Q: What does PBEsol ΔSCF on HSE06 geometries give for a Si atom (bonded to 3 O at 1.58 to 1.59 Å and 1 F at 1.68 Å; bonded to the added F; 1.4 Å into the amorphous SiO2 from the interface) at a regular Si-Si bond with added F (charge +1; 0.2 Å into the amorphous SiO2 from the interface) in a stack of Si(001)–SiO$_{2}$ interface (remark: atoms' shifts narrowly missed their lab check; one small model of the interface; a final state kept from drawing electrons into an empty level; the frozen core made Si's shifts 12% too large in test molecules; includes this model's interface dipole)?
A: The binding-energy shift of the Si 2p photoemission line from its mean position in the defect-free Si interior is 5.03 eV, the initial-state Si 2p CLS vs. the mean line of the defect-free Si interior is 3.14 eV and the core-hole relaxation contribution to the Si 2p photoelectron binding-energy shift, with zero at the mean line inside the defect-free silicon is 1.89 eV.